DFT results

[HISS] C_i near the Al₂O₃/4H-SiC(0001) interface, 0.6 Å into the amorphous Al₂O₃ from interface 2, the C face, (0001̄), of 4H-SiC against Al₂O₃, bonded to 1 C + 1 O at charge +2, bonded to 1 Al + 1 C + 1 O at charge -4 (remark: one site in one model; one charge is only metastable; includes a wider rearrangement of the stack; the same calculation in HSE06 missed its lab check): transition level above valence band of 4H-SiC (+2/0) = -0.16 eV, transition level above valence band of 4H-SiC (+1/0) = -1.27 eV
[HISS] C vacancy near the interface of SiO₂ on the polar faces of 4H-SiC (model 3), in 4H-SiC, 1.2 Å from Si-face SiO₂/4H-SiC(0001) interface 1, site coordinated by 4 Si (remark: one site in one model; a metastable level in HSE06; the defect moves or rebonds away from this site; the same calculation in HSE06 missed its lab check): transition level above valence band of 4H-SiC (+2/+1) = 1.85 eV, transition level above valence band of 4H-SiC (+1/0) = 1.60 eV